Formula & System & Functional & Remark & a [Å] & b [Å] & Unit-cell dimension along the c axis [Å] \\
\hline
polar orthorhombic (Pca21) Hf0.5Zr0.5O2 with Nb on 6.25% of the cation sites and N on 3.12% of the anion sites & stress-free, one quasi-random Hf15Zr15Nb2O62N2 cell & HSE06 & not checked against measurements & 5.258 & 5.035 & 5.069 \\